Simulation summary

- chalcopyrite CGSe: PBEsol+D3(BJ) formation energy per atom -0.35 eV per atom; vs observed: formation enthalpy = -316.6 kJ/mol
- monoclinic Lu2TiO5 (C2/c): PBEsol (remark: without LO-TO splitting) highest-frequency Γ mode without LO–TO splitting 706 cm⁻¹
- triclinic Ga3SeS2 (P-1): r²SCAN+D3(BJ) direction-averaged hole mass mh (harmonic mean) 0.414 mₑ, maximum phonon frequency at Γ (simulation cell) 351.4 cm⁻¹, E_mix (ref. GaS and GaSe, both R-3m) 2.698 meV/atom
- tetragonal TaRhCoZn (I-4m2): r²SCAN volume 13.6 Å³ per atom
- trigonal lithium metaniobate, -0.5% equibiaxial strain in (11-20): r²SCAN lowest zone-centre optic mode frequency (negative when imaginary) 156.0 cm⁻¹
- rhombohedral PdPt2Bi2 (R-3m), -1% equibiaxial strain in (0001): LDA density of states N(E) averaged over approximately EF ± 0.2 eV 0.408 states/eV per atom, E(ε) − E(0) 2.276 meV/atom, direction-averaged in-plane stress σip (positive for tension) -1.749 GPa
- NaICl2 (C2/c): r²SCAN volume 30.5 Å³ per atom
- InGa3TiSb5 (R3m): PBEsol+DMFT largest persistent d-electron local moment in the paramagnet 0.899 μB, largest instantaneous d-electron local moment 1.741 μB, quasiparticle mass enhancement factor m*/mb 1.710
- Ni2Ge (P-62m): PET-OMat-S (machine-learned potential) formation energy per atom -0.30 eV per atom; vs observed: Ni2Ge (Pnma): formation enthalpy = -0.3804 eV/atom
- trigonal Cd3Zn3SeTe5 (P3m1), ε_[0001] = +2%, uniaxial: PBEsol (remark: without LO-TO splitting) highest-frequency Γ mode without LO–TO splitting 211 cm⁻¹
- tetragonal NaHgSbSe4 (I-4): PBEsol formation energy per atom -0.27 eV per atom
- ZrMo2O8 (Pmn21), -1.6% biaxial strain in the (001) plane: r²SCAN+D3(BJ)-ATM average electronic part of the relative permittivity 3.504, n∞ (orientational average) 1.872
- BeMg3Se4 (I-42m): PET-MAD-S 1.6 (machine-learned potential) incompressibility 53 GPa
- rhombohedral Zr2VAl3 (R-3m): PET-OMat-S (machine-learned potential) (remark: without LO-TO splitting) highest-frequency Γ mode without LO–TO splitting 442 cm⁻¹
- TaCrSiC3 (P3m1): PBEsol+SOC magnetization M 0.29 Bohr magnetons per atom
- trigonal RbLi5Bi2 (P3m1): r²SCAN calculated bandgap energy 0.17 eV
- tetragonal Ca2HgP2 (I4/mmm): PBEsol (remark: without LO-TO splitting) highest-frequency Γ mode without LO–TO splitting 352 cm⁻¹
- cubic HfTa3P4 (Pm-3m): HSE06 modulus of rigidity (Hill average) 104.6 GPa, Young's modulus (Voigt–Reuss–Hill average) 265.0 GPa, second-order elastic constant C11 487.7 GPa, second-order elastic constant C12 40.47 GPa, second-order elastic constant C44 59.40 GPa, VRH Poisson's ratio 0.267
- rhombohedral Nb2V3Al (R-3m): r²SCAN volume 15.2 Å³ per atom
- SrMgIn2 (Fm-3m): optPBE-vdW lowest zone-centre optic mode frequency (negative when imaginary) 72.52 cm⁻¹
- IrRh2 (I4/mmm): LDA volume 13.5 Å³ per atom
- RuPdSi2 (Fm-3m): HISS density of states N(E) averaged over approximately EF ± 0.2 eV 0.623 states/eV per atom, mean carrier speed at the Fermi energy 5.295 10⁵ m/s, second-order elastic constant C11 143.6 GPa, second-order elastic constant C12 282.7 GPa, second-order elastic constant C44 38.29 GPa
- TiZn2Sb (P4/mmm): r²SCAN formation energy per atom -0.10 eV per atom
- triclinic VMoS3Se (P1): r²SCAN+D3(BJ)-ATM+SOC density of states N(E) averaged over approximately EF ± 0.4 eV 0.524 states/eV per atom
- monoclinic CdZn3Se2Te2 (Pm): DD-r²SCANH calculated bandgap energy 1.81 eV
- hexagonal HfNiP (P-6m2), biaxially strained by +2.4% in the (0001) plane, cell otherwise fixed: HSE06 density of states N(E) averaged over approximately EF ± 0.2 eV 0.446 states/eV per atom, mean carrier speed at the Fermi energy 5.112 10⁵ m/s, E(ε) − E(0) 26.17 meV/atom, direction-averaged in-plane stress σip (positive for tension) 11.44 GPa
- tetragonal Sc4HfRu (P4/mmm): PBEsol electron-phonon resistivity at 300 K 74.7 micro-ohm cm
- tetragonal Sr2Cr3As2O2 (I-4m2), under an applied pressure of 4 GPa: r²SCAN+rVV10 volume 15.9 Å³ per atom
- cubic Sr2AgAs (Fm-3m), fixed Ba2AgAs cell: HSE06 calculated smallest valence-to-conduction band gap at the same k-point 0.213 eV
- tetragonal BaSrIn2 (P4/mmm): LDA volume 33.2 Å³ per atom
- Ta4Cu (Fmmm): PET-OMAD-S (machine-learned potential) lowest zone-centre optic mode frequency (negative when imaginary) 46.28 cm⁻¹
- chalcostibite copper antimony disulphide (Pnma): HSE06 calculated bandgap energy 1.61 eV; vs observed: optical gap = 1.5 eV (surface oxidised to antimony oxide, optical measurements)